We ran r2SCAN+rVV10 on AsPO4 [Pnma] and found that its mean on site force constant (As) is 358 N/m, its mean on site force constant (P) is 978 N/m and its mean on site force constant (O) is 355 N/m. We ran r2SCAN+rVV10 on Cs2ZnBr4 (cesium tetrabromozincate) [Pnma] and found that its mean on site force constant (Cs) is 23 N/m, its mean on site force constant (Zn) is 117 N/m and its mean on site force constant (Br) is 54 N/m. When KH4C2PO6 [P2_1] is calculated with DFT (r2SCAN), the mean on site force constant (K) is 38 N/m, the mean on site force constant (H) is 201 N/m, the mean on site force constant (C) is 858 N/m, the mean on site force constant (P) is 1051 N/m and the mean on site force constant (O) is 424 N/m. When Ag6CrSiO8 [I4_1/amd] is calculated with DFT (r2SCAN), the mean on site force constant (Ag) is 85 N/m, the mean on site force constant (Cr) is 910 N/m, the mean on site force constant (Si) is 622 N/m and the mean on site force constant (O) is 244 N/m.